Within r²SCAN, MgNiAu6 (space group P4/mmm) is found to have an energy of formation of -0.14 eV/atom. Within r2SCAN+rVV10, Be1 Br1 H1 (space group Cmc2$_1$) is found to have an energy of formation of -0.63 eV/atom. Within r2SCAN+rVV10, C$_8$H$_7$N$_3$O$_2$ (space group P$\bar{1}$) is found to have an energy of formation of -0.16 eV/atom. RhPtZn4 (space group C2/m) was studied in r²SCAN, where its energy of formation equals -0.43 eV/atom. Within r2SCAN+U, Cu1 La2 Mn1 O8 Sr2 (space group C2/m) is found to have an energy of formation of -2.85 eV/atom. Ni1 Sn1 Y1 (space group P$\bar{6}$2m) was studied in r²SCAN, where its energy of formation equals -0.68 eV/atom. Within r²SCAN, Ga6 Sr1 Zn2 (space group P4/mmm) is found to have an energy of formation of -0.15 eV/atom. Within r²SCAN, Al2 Mo1 Ti8 (space group C2/m) is found to have an energy of formation of -0.19 eV/atom. Experimentally, NaH2PO4 (P21/c) has a formation enthalpy of -1536.8 kJ/mol (298 K). Within r²SCAN, sodium dihydrogen phosphate (space group P2$_1$/c) is found to have an energy of formation of -1.92 eV/atom. Ba1 Mn1 O8 V2 (space group C2/m) was studied in r2SCAN+U, where its energy of formation equals -2.50 eV/atom. Ga5 Ir4 Pd1 (space group P4/mmm) was studied in r²SCAN, where its energy of formation equals -0.46 eV/atom. ZrCo5Ga7 (space group Imm2) was studied in r²SCAN, where its energy of formation equals -0.25 eV/atom. Within r2SCAN+rVV10, Cd3 Cl8 Cu1 (space group C2/m) is found to have an energy of formation of -1.24 eV/atom. Pt2AuBi8 (space group C2/m) was studied in r2SCAN+rVV10, where its energy of formation equals -0.03 eV/atom. Au3 Pt2 Zn4 (space group C2/m) was studied in r²SCAN, where its energy of formation equals -0.35 eV/atom. C2 In1 Sb1 Zr4 (space group P$\bar{6}$m2) was studied in r²SCAN, where its energy of formation equals -0.86 eV/atom.